Compound	Space group	Method	Elastic stiffness c33 [GPa]	Elastic stiffness c44 [GPa]	ν_VRH	vL (polycrystal) [km s⁻¹]	Transverse sound velocity vt of the polycrystalline aggregate [km s⁻¹]	Debye temperature (elastic) [K]
ordered In0.8Ga0.2N	R-3m	PBEsol	369.4	98.79	0.297	6.014	3.233	470.5